First-principles data

formula; space group; case; expt.; functional; remark; surface energy [J/m²]
Ti3Ni3Ge2Si(10-10) surface; P-62m, no. 189; 5.3 Å slab; -; PET-OMat-S (machine-learned potential); -; 2.1
NaFeGe2O6(001) surface; C2/c, no. 15; 7.9 Å slab; -; PBEsol; not the ground state; 1.0
Ti4TaRu(010) surface; C2/m, no. 12; 11.1 Å slab; -; optB88-vdW; doubtful: it includes the strain energy of another functional's geometry; 2.3
KAgF3; Pnma; (100) surface, 6.2 Å film; -; r²SCAN+rVV10; -; 0.4
CoPtNi2; I-4m2; (100) surface, 5.4 Å film; -; EAM (force field); -; 2.3
Hf6ZnSn2(10-10) surface; P-62m, no. 189; 13.2 Å slab; -; PBEsol; -; 2.0
UFe4Sn2(100) surface; P42/mnm, no. 136; 10.6 Å slab; -; PBEsol; doubtful; 1.2
Pd3In(0001) surface; P63/mmc, no. 194; 15.9 Å slab; -; r2SCAN; -; 1.3
HfZr2TiO8; Imm2; (100) surface, 10.1 Å film; -; PBEsol; doubtful: a label or description may not fit the structure that was computed; 1.0
Pb3Sn2SeTe4(110) surface; I4/mmm, no. 139; 12.6 Å slab; -; r2SCAN; -; 0.2
anticotunnite Li2O(010) surface; -; 9.3 Å slab; -; r²SCAN+rVV10; doubtful: it includes the strain energy of another functional's geometry; 1.1
La3ZnN(11-20) surface; R-3c, no. 167; 3.5 Å slab; -; r²SCAN+D3(BJ); doubtful: it includes the strain energy of another functional's geometry; 1.1
Ga(110) surface; Cmcm, no. 63; 15.7 Å slab; Ga (Cmce): mean surface energy = 0.77 J/m² (293 K); MACE-MPA-0 (machine-learned potential); -; 0.4
Sn4SbAs2; I-42m; (101) surface, 5.2 Å film; -; HSE06; doubtful: it includes the strain energy of another functional's geometry; 0.5
InGa4P2As3(100) surface; I-4m2, no. 119; 6.0 Å slab; -; r2SCAN; -; 0.8
MgCu2In2S5(010) surface; Cm, no. 8; 5.9 Å slab; -; PET-MAD-S 1.6 (machine-learned potential); -; 0.7
Cd2STe(010) surface; Pmc21, no. 26; 15.0 Å slab; -; PBEsol; -; 0.3
In2Te(010) surface; Cmcm, no. 63; 12.9 Å slab; -; PBEsol; -; 0.4
BaMg5Pt2(010) surface; Immm, no. 71; 12.2 Å slab; -; SevenNet-l3i5 (machine-learned potential); -; 0.6
Ti2WNi(110) surface; P4/mmm, no. 123; 4.4 Å slab; -; MACE-MPA-0 (machine-learned potential); -; 2.1
NbNi8(100) surface; I4/mmm, no. 139; 3.7 Å slab; -; r2SCAN; doubtful; 2.5
Rh2Pt(0001) surface; P-3m1, no. 164; 19.9 Å slab; -; optB86b-vdW; -; 2.7
Pd6CuAs; I4/mmm; (100) surface, 4.0 Å film; -; r2SCAN; -; 1.4
Zr3N2; Immm; (010) surface, 9.0 Å film; -; HSE06; doubtful: it includes the strain energy of another functional's geometry; 1.6